| compound | symmetry | case | functional | directional harmonic mean hole mass ⟨1/m_h*⟩⁻¹ [m0] | strain energy [meV per atom] | avg. in-plane stress (+ = tension) [GPa] |
|---|---|---|---|---|---|---|
| SnGeSi₄N₈ | #6 | +2.4% isotropic strain within the (001) plane | GFN1-xTB (tight binding) | 2.218 | 18.60 | 4.350 |